DFT results

* GeMo2Si3 [Amm2]: r²SCAN ρ(300 K) 17.5 μΩ·cm
* AuIn2Pd [P-3m1], biaxial ε∥ = +1.5%, (0001) plane: GGA-PBEsol density of states within about 0.2 eV of the Fermi energy 0.405 states/eV per atom, mean magnitude of the group velocity on the Fermi surface 9.553 10⁵ m/s, strain-induced change in total energy 4.261 meV per atom, mean in-plane stress σ∥ (positive = tensile) 2.151 GPa